Simulation summary

At the r²SCAN with HSE06 band edges level, Cl on O's site in Sr3W2O9 in C2/c (site 8f at 0.16 0.01 0.41) (remark: further charges may be stable) shows a (+/0) donor level above the valence band of 3.47 eV and a (+/0) donor level below the conduction band of 0.83 eV.
According to PBE0, Cl on O's site next to N on O's site in α-Al2O3 in R-3c (remark: Cl_O–N_O(+4) may not be converged; the host may rearrange around Cl_O–N_O(+4)) has a (4+/2+) transition level above the valence band of 1.12 eV.
At the r²SCAN with HSE06 band edges level, C on As's site in chalcopyrite Ga2AsP in I-42d shows a (0/-) acceptor level above the valence band of 0.04 eV and a (0/-) acceptor level below the conduction band of 2.02 eV.
At the DD-RSH-CAM level, Li substituting for Sr in SrLaSbTe in R3m shows a (0/-) acceptor level above the valence band of 0.03 eV and a (0/-) acceptor level below the conduction band of 0.90 eV.
At the r²SCAN with HSE06 band edges level, a native Zn interstitial in ZnSnF6 (zinc hexafluorostannate) in R-3 (remark: further charges may be stable) shows a (2+/0) transition level above the valence band of 4.78 eV and a (2+/0) transition level below the conduction band of 1.58 eV.
At the r²SCAN with HSE06 band edges level, Al substituting for Zn in Zn3BeSe4 in I-42m (site 4d at 0 0.5 0.25) (remark: further charges may be stable) shows a (+/-) transition level above the valence band of 2.92 eV and a (+/-) transition level below the conduction band of 0.06 eV.
At the DFT (r2SCAN) level, a Ti–vacancy defect pair (Ti_Hf–Vac_Hf) in hafnon (hafnium orthosilicate) (remark: the host may rearrange around Ti_Hf–v_Hf(+1)) shows a (+/0) donor level above the valence band of 0.22 eV.
At the DD-RSH-CAM level, an O vacancy defect in Na2CaP2S6·8H2O in C2/c (site 8f at 0.18 0.17 0.82) shows a (2+/0) transition level above the valence band of 1.90 eV and a (2+/0) transition level below the conduction band of 4.11 eV.
At the r²SCAN+rVV10 with HSE06 band edges level, F on Se's site in SbAsTeSe2 in R3m (site 3a at 0 0 0.39) shows a (+/0) donor level above the valence band of 0.48 eV and a (+/0) donor level below the conduction band of 0.00 eV.
According to hybrid DFT (HSE06), an Al–F defect pair (Al_Si–F_i) in 4H-carborundum (remark: at or just beyond a band edge in HSE06) has a (+/0) donor level above the valence band of -0.06 eV and a (+/0) donor level below the conduction band of 3.20 eV.
At the DD-RSH-CAM level, interstitial H in Rb2Cd(SeO3)2 in R-3m shows a (+/-) transition level above the valence band of 4.74 eV and a (+/-) transition level below the conduction band of 2.76 eV.
At the DD-RSH-CAM level, F on S's site in Cd3Se2S in Cc shows a (+/0) donor level above the valence band of 2.17 eV and a (+/0) donor level below the conduction band of 0.02 eV.